{"compound": "V3W6Mo2", "space_group": "C2/m", "method": "DFT-r2SCAN", "energy of formation [eV per atom]": -0.09}
{"compound": "dibismuth trimolybdenum dodecaoxide", "space_group": "#14", "method": "DFT-HSE06", "energy of formation [eV per atom]": -1.72}